compound & space group & system & functional & result \\
\hline
Fe$_4$MnCoPt$_4$Ni$_2$ & P4mm & superlattice with a 1 + 1 repeat & MACE-MPA-0 (machine-learned potential) & shear modulus (Hill average) 90.18 GPa; Young's modulus (Hill average) 235.6 GPa; elastic constant C11 331.7 GPa; elastic constant C12 92.20 GPa; elastic constant C13 172.3 GPa; elastic constant C33 293.1 GPa \\
Sc$_4$Au$_2$TlCd & P4/mmm & superlattice with a 1 + 1 repeat & SevenNet-l3i5 (machine-learned potential) & shear modulus (Hill average) 18.52 GPa; Young's modulus (Hill average) 50.98 GPa; elastic constant C11 89.80 GPa; elastic constant C12 60.57 GPa; elastic constant C13 61.45 GPa; elastic constant C33 75.50 GPa \\
WRh & Pmma & - & PET-OMat-S (machine-learned potential) & shear modulus (Hill average) 133.7 GPa; Young's modulus (Hill average) 345.0 GPa; highest zone-centre vibration of the computed cell 209.0 cm⁻¹; Poisson's ratio (Hill average) 0.290; longitudinal speed of sound in a polycrystal 5.325 km/s; transverse speed of sound in a polycrystal 2.896 km/s \\
MnFe3PdNi & Pm & - & PET-OMat-S (machine-learned potential) & shear modulus (Hill average) 77.93 GPa; Young's modulus (Hill average) 196.6 GPa; Poisson's ratio (Hill average) 0.261; longitudinal speed of sound in a polycrystal 5.213 km/s; transverse speed of sound in a polycrystal 2.964 km/s; elastic Debye temperature 427.4 K \\